Simulation summary

Q: What does ωB97M-V/SMD//B3LYP-D4 give for Ge–O bond cleavage in Ge(OH)3-OGe(OH)3 (a cluster model of GeO2) by HF in aqueous solution (1 additional explicit water molecule(s), etchant 1 mol/L, associative pathway) (remark: this method missed its lab check; the change with temperature is unreliable)?
A: The largest free energy barrier at 80 °C measured from the reactants or any preceding minimum is 45.3 kJ mol⁻¹ and the log10 of the per-bond transition state theory rate in s⁻¹ at 80 °C in 1 M etchant is 6.2.

Q: What does ωB97M-V/SMD//B3LYP-D4 give for the aqueous cleavage of the Sn-O bond of Sn(OH)3-OZn(OH)(H2O)2 (a cluster model of an oxide of In, Ga, Zn or Sn, such as IGZO or ITO) by oxalic acid (3 additional explicit water molecules, 1 M etchant, pathway in which the metal first binds the incoming group) (remark: this method missed its lab check; the change with temperature is unreliable; the metal has fewer neighbors than in many solids, so may react far more easily than its film; the metal may hold too few waters; ωB97M-V's barriers on metals are below measured ones; forms with a further bridge, which can be much lower, were left out)?
A: The largest free energy barrier at 80 °C measured from the reactants or any preceding minimum is 82.4 kJ mol⁻¹ and the log10 of the per-bond transition state theory rate in s⁻¹ at 80 °C in 1 M etchant is 0.7.

Q: What does ωB97M-V/SMD//B3LYP-D4 give for OH⁻-mediated Si–Ge bond breaking with N(CH3)4⁺ participation in the SiGe model compound SiH(OH)2-GeH3 in water (3 additional explicit water molecules, 1 M preassociated etchant, associative pathway) (remark: this method missed its lab check; the change with temperature is unreliable; ωB97M-V's barriers for Ge and SiGe are far above those from measured etch rates)?
A: The largest free energy barrier at 80 °C measured from the reactants or any preceding minimum is 44.5 kJ mol⁻¹ and the base-10 logarithm of the per-bond Eyring rate in s⁻¹ at 80 °C and a pre-associated etchant concentration of 1 mol L⁻¹ is 6.3.

Q: What does ωB97M-V/SMD//B3LYP-D4 give for aqueous hydrolysis of the Si-O bond of Si(OH)2-O in the ring Si(OH)2O(SiH2O)2 (a cluster model of strained SiO2), assisted by NH3 (explicit solvation by 3 further H2O, 1 mol dm⁻³ etchant, by an associative mechanism) (remark: this method missed its lab check; the change with temperature is unreliable)?
A: The largest free energy barrier at 80 °C measured from the reactants or any preceding minimum is 62.2 kJ mol⁻¹ and the log10 of the per-bond transition state theory rate in s⁻¹ at 80 °C in 1 M etchant is 3.7.